Computed values

At the r2SCAN + T-matrix and Boltzmann transport level, a Sb atom occupying an In lattice site in bixbyite In2O3 (In(S6) site, q = +2, without phonon-carrier scattering) (remark: this method missed its lab check on dopants that give free carriers; the defect's scattering is probably a little low) shows a lattice thermal conductivity at 300 K (1e17 defects/cm³) of 13.4 W/(m K), a lattice thermal conductivity at 300 K (1e18 defects/cm³) of 13.4 W/(m K), a lattice thermal conductivity at 300 K (1e19 defects/cm³) of 13.4 W/(m K), a lattice thermal conductivity at 300 K (1e20 defects/cm³) of 12.8 W/(m K) and a lattice thermal conductivity at 300 K (1e21 defects/cm³) of 10.2 W/(m K).

At the rev-vdW-DF2 level, the reaction TiCpN* + H* → TiN* + CpH* on N/Ti-terminated TiN(100) (remark: this method missed its lab check; only an estimate, as no saddle converged) shows an activation barrier from the separately adsorbed reactants of 1.83 eV.

At the harmonic transition-state theory on r2SCAN+rVV10//rev-vdW-DF2 level, the surface reaction CH2C* → CHC* + H* on the Si-terminated IrSi(011) surface (axes b < a < c) (remark: the same calculation in rev-vdW-DF2 missed its lab check on barriers) shows a log10 of the forward rate constant in s⁻¹ (200 °C) of 1.6, a log10 of the forward rate constant in s⁻¹ (300 °C) of 3.6, a log10 of the forward rate constant in s⁻¹ (400 °C) of 5.1 and a log10 of the backward rate constant in s⁻¹ (300 °C, per site at unit coverages) of 2.7.

At the ωB97M-V on a saddle from the learned potential OrbMol-v2 level, the gas-phase protolysis Ir(C2H4)2Cp + HCl → Ir(C2H4)2Cl + CpH (remark: not checked against measurements; DFT didn't confirm this saddle) shows a transition-state electronic energy relative to the separated reactants (singlet path) of 111.5 kJ/mol.

According to r2SCAN on HSE06 geometries, a La atom occupying an Al lattice site in α-Al2O3 (charge +1, spin 1/2, about C1 symmetry, nucleus: Al with 6 O at 1.84 to 1.98 Å, 1.88 Å from the atom with the most spin) (remark: the isotropic part lacks core polarization) has an isotropic ²⁷Al hyperfine coupling a of -9.86 MHz and an axial ²⁷Al hyperfine coupling b (A∥ = a + 2b) of 0.61 MHz.

According to optB88-vdW//rev-vdW-DF2, the surface step Ir(CH2CHCH2)2* + O* → Ir(CH2CHCH2)(CH2CCH2)* + OH* on the (111) face of iridium (remark: the same calculation in rev-vdW-DF2 missed its lab check; the barrier may be far too high, as the path may not begin at the reactant's lowest pose) has an activation barrier from the separately adsorbed reactants of 1.51 eV.

According to LAK with a full core hole on r2SCAN geometries, a random O atom in low-density amorphous structure of InGaZnO4 at 4.75 grams per cubic centimetre (defect-free) (remark: such values missed their lab check; a learned potential made the glass) has a scatter (1σ) of the centroid of the O K-edge absorption (over 32 sites) of 0.18 eV, a centroid of the O K-edge absorption (over 528 to 548 eV, with 1 eV broadening, calibrated to ZnO's measured peak, mean over the 4 sites where it's bonded to 2 Ga and 1 Zn) of 538.49 eV, a centroid of the O K-edge absorption (over 528 to 548 eV, with 1 eV broadening, calibrated to ZnO's measured peak, mean over the 5 sites where it's bonded to 2 In and 1 Ga) of 538.48 eV, a centroid of the O K-edge absorption (over 528 to 548 eV, with 1 eV broadening, calibrated to ZnO's measured peak, mean over the 4 sites where it's bonded to 1 In and 2 Ga) of 538.52 eV, a centroid of the O K-edge absorption (over 528 to 548 eV, with 1 eV broadening, calibrated to ZnO's measured peak, mean over the 8 sites where it's bonded to 1 In, 1 Ga and 1 Zn) of 538.54 eV and a centroid of the O K-edge absorption (over 528 to 548 eV, with 1 eV broadening, calibrated to ZnO's measured peak, mean over the 3 sites where it's bonded to 1 In and 2 Zn) of 538.40 eV.

At the CCSD(T)//ωB97X-D3(BJ) level, the gas-phase dissociative electron attachment e⁻ + Mg(OEt) → Mg + OEt⁻ (remark: not checked against measurements) shows a thermochemical threshold energy at 0 K of 0.91 eV.

According to r2SCAN on r2SCAN+rVV10 geometries, one HCl molecule in hydrogen-free a-SiOC containing 9 at.% carbon (Si42C10O64 cell) (in the ring of 7 Si and 7 O forming one cell's limiting constriction, whose centre lies 2.33 Å from the nearest atom of the undistorted network, shortest contact 2.19 Å for H···O) (remark: not checked against measurements; the glass is a bond-switching model; for the intact gas, which may also react with the glass) has a barrier to permeation (highest point of the easiest path through the glass, relative to the free gas) of 1.41 eV and a barrier to diffusion (highest point of the easiest path through the glass, relative to the lowest site) of 1.64 eV.

At the ωB97M-V/SMD//B3LYP-D4 level, aqueous-phase Si–O bond scission by HF + H3O⁺ in the SiO2 model cluster Si(OSiH3)2(OH)-OH (3 additional explicit water molecules, 1 M preassociated etchant, associative pathway) (remark: this method missed its lab check; the change with temperature is unreliable) shows a Gibbs energy barrier at 80 °C (largest rise from the reactants or any minimum reached first) of 78.5 kJ/mol and a log10 of the Eyring rate per bond in s⁻¹ (80 °C, 1 mol/L of preassociated etchant) of 1.3.

At the RPBE level, a single Mo adatom on C-covered Co(0001) (θ_C = 0.25 ML) (remark: the same calculation in r2SCAN+rVV10 missed its lab check on metal adatoms; the adatom is metastable, as it's lower once it enters or rearranges the surface; the added element's arrangement is assumed) shows an adsorption energy from the free atom (negative if bound) of -4.892 eV.

According to PBE0-D3(BJ) on r2SCAN+rVV10 geometries, one triplet O2 molecule in a-SiN:H with 20 at.% H (Si44N62H26 model) (lowest-energy solute site in one amorphous cell, centred 3.02 Å from the nearest atom of the solute-free host, minimum solute–host separation r(O–H) = 2.55 Å) (remark: not checked against measurements; the glass is a bond-switching model; the search can miss sites where the gas takes an electron or reacts) has a solution energy (from the free gas, negative if bound) of -0.28 eV.